Formula  System  Method  Remark  Result
two-atom system of uncharged Cs and Bi in free space  lowest electronic state found, relative to the separated-atom limit  scalar-relativistic CCSD(T)  not checked against measurements; lacks spin-orbit coupling, which matters here  interaction energy (1.2 Å apart) 182.2 eV; interaction energy (1.3 Å apart) 125.6 eV; interaction energy (1.4 Å apart) 87.97 eV; interaction energy (1.5 Å apart) 62.17 eV; interaction energy (1.6 Å apart) 44.10 eV; interaction energy (1.8 Å apart) 22.14 eV
two-atom system of uncharged Li and Re in free space  lowest electronic state found, relative to the separated-atom limit  scalar-relativistic MP2  not checked against measurements  interaction energy (0.4 Å apart) 701.8 eV; interaction energy (0.45 Å apart) 502.6 eV; interaction energy (0.5 Å apart) 366.6 eV; interaction energy (0.6 Å apart) 205.6 eV